Calculated properties

Task: estimate the HSE06 on r2SCAN geometries result for an O atom (bonded to 3 In and 1 Zn; 2.97 Å from the defect) at an O vacancy holding one H (charge -1; as H on metal; the missing O was bonded to 1 In, 1 Ga and 2 Zn; nearest metals Zn at 1.6 Å, In at 2.0 Å, In at 2.2 Å, Zn at 2.3 Å and Ga at 3.0 Å) in In-Ga-Zn oxide (amorphous, 4:2:3 metal atomic ratio) (remark: such values missed their lab check; a learned potential made the glass; it may ionize in a larger cell; metals trap two of the electrons, and in HSE06 such forms are almost never as stable as charge +1).
Answer: ¹⁷O quadrupole coupling constant (C_Q) 3.00 MHz

Q: What does r2SCAN with semicore states give for an O atom (bonded to 1 In, 1 Ga and 2 Zn at 1.85 to 2.32 Å) in amorphous In-Ga-Zn oxide (In:Ga:Zn = 4:1:1) (defect-free, quenched sample 3) (remark: such values missed their lab check; a learned potential made the glass)?
A: The ¹⁷O quadrupole coupling constant (C_Q) is -3.24 MHz.

Task: estimate the r2SCAN with semicore states result for an O atom (bonded to 3 In and 1 Ga at 1.96 to 2.31 Å) in amorphous In-Ga-Zn oxide (In:Ga:Zn = 2:2:1) (defect-free, quenched sample 1) (remark: such values missed their lab check; a learned potential made the glass).
Answer: ¹⁷O quadrupole coupling constant (C_Q) -2.17 MHz

Task: estimate the DFT-r2SCAN result for an O atom (bonded to 1 Ga and 3 Zn; 2.54 Å from the defect) at interstitial H (charge +1; as a hydroxyl; nearest metals Ga at 2.4 Å, Zn at 2.4 Å, Zn at 2.6 Å, Ga at 3.2 Å and Zn at 3.4 Å) in In-Ga-Zn oxide (amorphous, 1:3:6 metal atomic ratio) (remark: such values missed their lab check; a learned potential made the glass; the sign means little, as η is near 1).
Answer: ¹⁷O quadrupole coupling constant (C_Q) 3.52 MHz and EFG asymmetry parameter η 0.92